First-principles data

| Crystal | Space group | System | Functional | Remark | E_vac − E_VBM [eV] |
|---|---|---|---|---|---|
| BiSb₃Se₄Te₂ | #6 | 2D sheet, 1 monolayer | DFT-r2SCAN | - | 5.7 |
| GeSSe | - | 2D sheet | PW91 | doubtful | 6.1 |
| PbF₂ | - | slab cut parallel to the (001) plane, roughly 8 Å in thickness, outermost Pb sites occupied by Sr | DFT-PBEsol | - | 6.3 |
| CrSiTe3 | - | neutral Cr-on-Si antisite in a sheet, 30-atom cell | HSEsol | doubtful | 5.6 |